Computed values

Task: estimate the DFT (PBEsol) result for FeCo2Ga3 (No. 123).
Answer: net magnetic moment 0.03 μB/atom

Task: estimate the r2SCAN meta-GGA result for HgCoC4N4Se4 (No. 82) (remark: doubtful: it relaxed to a cell whose proportions differ from the given one's by over 8%).
Answer: net magnetic moment 0.21 μB/atom

Q: What does PBEsol+SOC give for Ba2VO3 (No. 12)?
A: The net magnetic moment is 0.00 μB/atom.

Task: estimate the r²SCAN+rVV10 result for MnZn12 (No. 204).
Answer: net magnetic moment 0.26 μB/atom

Q: What does HSE06 hybrid DFT give for CsRb3Gd4Te8 (No. 166)?
A: The net magnetic moment is 1.75 μB/atom.

Task: estimate the r2SCAN meta-GGA result for PuRu (Pm-3m) (+1.6% uniaxial strain along [110]) (remark: doubtful).
Answer: net magnetic moment 2.13 μB/atom

Task: estimate the BEEF-vdW result for YNiO3 (Pnma).
Answer: net magnetic moment 0.18 μB/atom

Q: What does mBEEF give for Sr2Ni3O5 (No. 65)?
A: The net magnetic moment is 0.03 μB/atom.

Task: estimate the r2SCAN meta-GGA result for Cs2FeBrF6 (No. 139) (+2.4% uniaxial strain along [110]).
Answer: net magnetic moment 0.50 μB/atom

Task: estimate the r2SCAN meta-GGA result for Ca2CeAgS4 (P2/m).
Answer: net magnetic moment 0.12 μB/atom

Q: What does DFT-LDA give for VNi2Si3 (No. 69)?
A: The net magnetic moment is 0.05 μB/atom.

Task: estimate the vdW-DF-cx result for CaAu3Ni2 (No. 191) (on the lattice of BaAu3Ni2).
Answer: net magnetic moment 0.00 μB/atom

Q: What does TM give for WCo2Al (No. 225)?
A: The net magnetic moment is 0.72 μB/atom.

Q: What does DFT (PBEsol) give for MgCe2FeO6 (C2/m) (at 6 GPa) (remark: doubtful)?
A: The net magnetic moment is 0.00 μB/atom.

Task: estimate the DFT (PBEsol) result for Ni4Pt4Cu (No. 139).
Answer: net magnetic moment 0.41 μB/atom

Task: estimate the DFT (PBEsol) result for Ni8CuAg (No. 83).
Answer: net magnetic moment 0.43 μB/atom